[PBE] K5Cl3Br2 in Immm, orthorhombic, (100) facet, 9.0 Å thick layer: theoretical energy gap = 4.54 eV
[LAK] SnSi3 (tin silicide) in P3m1, trigonal, (11-20) facet, 8.0 Å layer with hydrogen surface passivation: theoretical energy gap = 1.98 eV
[PBEsol] Pb2HfZrO6 (lead hafnium zirconium oxide) in Pmm2, orthorhombic: theoretical energy gap = 2.14 eV
[HSE06@PBE] low cristobalite (silica), (001) facet, 7.1 Å thick layer: theoretical energy gap = 5.35 eV; vs lab value: bulk SiO2 (phase not stated): band gap 9.0 eV (300 K)
[HSE06] GeBiSbTe4 in R3m, rhombohedral, freestanding sheet, 1-layer (remark: doubtful: the step to a band edge, which was taken from another method's bands, may not hold here): theoretical energy gap = 0.60 eV; vs lab value: bulk GeBiSbTe4 (trigonal, R-3m): band gap 0.2 eV
[HSE06@PBE] 2H-tin disulfide, freestanding sheet, 5L: theoretical energy gap = 2.16 eV; vs lab value: SnS2 (P-3m1): band gap 2.27 eV (monolayer)
[PBE] AlIn2As2Sb in Imm2, orthorhombic, (100) facet, 8.7 Å thick layer: theoretical energy gap = 0.91 eV
[r2SCAN+D3(BJ)] In2TeSe in P3m1, sheet, 3 layers: theoretical energy gap = 1.00 eV